DFT results

[PBEsol ΔSCF on HSE06 geometries] SiO2/Si0.75Ge0.25(001) system with the in-plane lattice parameter fixed to that of Si, Si atom (bonded to 3 Si at 2.32 to 2.36 Å and 1 Ge at 2.39 Å; 3.8 Å from the defect's centre; 7.8 Å into the Si0.75Ge0.25 from the interface) at a Ge vacancy (charge -1; spin moment 1 μB; 7.7 Å into the Si0.75Ge0.25 from the interface) in a stack (remark: atoms' shifts narrowly missed their lab check; one small model of the interface; the alloy is an ordered stand-in; the frozen core made Si's shifts 12% too large in test molecules): initial-state component of the Si 2p CLS vs. the same atom in the defect-free cell = -0.46 eV, ΔEB^final(Si 2p), screening term only, vs. the same atom without the defect = -0.03 eV
[PBEsol ΔSCF on HSE06 geometries] HfO2/SiO2 on Si0.75Ge0.25(001) pseudomorphically strained to Si, Si atom (bonded to 1 H at 1.48 Å, 2 Si at 2.32 to 2.33 Å and 1 Ge at 2.38 Å; bonded to the added H; 1.6 Å into the Si0.75Ge0.25 from the Si0.75Ge0.25/SiO2 interface at the channel's upper face) at a Si vacancy with added 3 H (charge 0; spin moment 1 μB; 2.9 Å into the Si0.75Ge0.25 from the Si0.75Ge0.25/SiO2 interface at the channel's upper face) in a stack (remark: atoms' shifts narrowly missed their lab check; one small model of the interface; the alloy is an ordered stand-in; the frozen core made Si's shifts 12% too large in test molecules): initial-state component of the Si 2p CLS vs. the same atom in the defect-free cell = -0.23 eV, ΔEB^final(Si 2p), screening term only, vs. the same atom without the defect = 0.16 eV
[PBEsol ΔSCF on HSE06 geometries] SiO2 on Si(001) under 1.5% biaxial tension, Si atom (bonded to 3 Si at 2.37 to 2.48 Å; 2.1 Å from the defect's centre; 8.6 Å into the Si from the interface) at a Si vacancy (charge +1; spin moment 1 μB; 7.6 Å into the Si from the interface) in a stack (remark: atoms' shifts narrowly missed their lab check; one small model of the interface; the frozen core made Si's shifts 12% too large in test molecules): initial-state Si 2p CLS vs. the mean line of the defect-free Si interior = 0.81 eV, final-state contribution to the Si 2p core-level shift relative to the mean line inside defect-free Si = -0.43 eV
[PBEsol ΔSCF on HSE06 geometries] Si2N2O on Si(001), Si atom (bonded to 1 H at 1.47 Å, 1 O at 1.66 Å and 2 N at 1.70 to 1.71 Å; 2.1 Å from the defect's centre; 3.5 Å into the amorphous Si2N2O from the interface) at an N vacancy (charge 0; spin moment 1 μB; 2.7 Å into the amorphous Si2N2O from the interface) in a stack (remark: atoms' shifts narrowly missed their lab check; one small model of the interface; atoms move off their sites; the frozen core made Si's shifts 12% too large in test molecules): initial-state component of the Si 2p CLS vs. the same atom in the defect-free cell = 0.06 eV, ΔEB^final(Si 2p), screening term only, vs. the same atom without the defect = -0.03 eV